Simulation summary

Formula	Space group	Method	Result
Ag4 Mg2 Sr1	#139	linear response in r2SCAN	electron-phonon coupling λ 0.28
Cs4 Ga12 Hg1 P4 Sb6	#121	r²SCAN	lattice thermal conductivity along a at 300 K by the Boltzmann equation in r2SCAN 1.75 W/(m K); lattice thermal conductivity along b at 300 K by the Boltzmann equation in r2SCAN 1.75 W/(m K); lattice thermal conductivity along c at 300 K by the Boltzmann equation in r2SCAN 1.73 W/(m K); free path beyond which half of the heat is carried at 300 K by the Boltzmann equation in r2SCAN 91.8 nm; mean lattice thermal conductivity with one isotope of each element at 300 K by the Boltzmann equation in r2SCAN 1.75 W/(m K); share of the heat-carrying phonons' scattering that is by four-phonon collisions at 300 K by the Boltzmann equation in r2SCAN 9.5 %